PBEsol run on trigonal Al3As2Sb (space group P3m1), +1% equibiaxial strain in (0001) (remark: doubtful: the gap is so narrow that the bands may be inverted) finished: electron band mass = 0.19 m₀
PBE run on orthorhombic GaB2As3 (space group Imm2), +1% biaxial strain in (001), no Poisson relaxation finished: electron band mass = 0.28 m₀
r2SCAN run on tetragonal Sc2AsPO8 (space group I-4m2), +3% uniaxial strain parallel to [100] (remark: doubtful) finished: electron band mass = 0.90 m₀
LDA run on monoclinic BeCd4Zn3Te8 (space group Pm), +1% equibiaxial strain in (100) finished: electron band mass = 0.09 m₀
PBEsol run on orthorhombic ordered Sr0.5Ca0.5H2 (space group Pmn2_1) finished: electron band mass = 0.89 m₀
PBEsol run on orthorhombic GeSi2O6 (space group C222), +3% uniaxial strain parallel to [001] finished: electron band mass = 0.54 m₀
rev-vdW-DF2 run on orthorhombic Pb2CdAs2 (space group Cmc2_1), [100]–[001] shear strain: +1.5% (remark: doubtful) finished: electron band mass = 0.34 m₀
PW91 run on monoclinic Pb4GeSe3Te2 (space group Cm), at the lattice parameters of Pb4SnSe3Te2 finished: electron band mass = 0.18 m₀
LDA run on molybdic anhydride (MoO3), nanosheet, strained +1.5% along both in-plane axes finished: electron band mass = 0.76 m₀
r2SCAN run on tetragonal Mg2CdZnO4 (space group P4/mmm) finished: electron band mass = 0.24 m₀
r2SCAN run on Li2PdS2 (space group Immm) finished: electron band mass = 0.42 m₀
PBEsol run on rhombohedral SnPb4SeTe4 (space group R3m) (remark: doubtful) finished: electron band mass = 0.12 m₀
LDA run on hexagonal MoSSe (space group P-6m2), -2.25% equibiaxial strain in (0001) finished: electron band mass = 0.44 m₀
vdW-DF run on orthorhombic BaPbZr2O6 (space group Pmm2), -1.5% equibiaxial strain in (001) (remark: doubtful) finished: electron band mass = 0.68 m₀
r2SCAN+D3(BJ) run on hexagonal K6ZnS4 (space group P6_3mc) finished: electron band mass = 0.40 m₀
GLLB-SC run on Ga3PAs2 (space group Cc), +1.5% biaxial strain in the (010) plane finished: electron band mass = 0.06 m₀
LDA run on monoclinic GaAl3AsSb3 (space group Cm) finished: electron band mass = 0.06 m₀
PBE run on monoclinic In4YAl3N8 (space group Cm) finished: electron band mass = 0.15 m₀
LDA run on rhombohedral ordered Sc0.8In0.2N (space group R-3m), +1% uniaxial strain parallel to [11-20] (remark: doubtful) finished: electron band mass = 0.35 m₀
GLLB-SC run on monoclinic ordered Hf0.5Zr0.5Se2 (space group P2_1/m), uniaxially strained by -3% along [100], zero transverse strain finished: electron band mass = 0.37 m₀
PBEsol run on B12GeC2 (space group Cm), +2.4% uniaxial strain along [001], other dimensions held (remark: doubtful) finished: electron band mass = 0.42 m₀
GLLB-SC run on ZrSnS4, nanosheet finished: electron band mass = 0.34 m₀
LDA run on Sn2S3Se (space group Pm) (remark: doubtful) finished: electron band mass = 0.31 m₀
PBE run on quartz (silicon(IV) oxide) (space group P3_121), -0.75% equibiaxial strain in (0001) finished: electron band mass = 0.50 m₀ [expt.: SiO2 (amorphous): electron mass 0.5 m_e (film, tunnelling effective mass, thermally grown thin oxide, Fowler-Nordheim tunnelling)]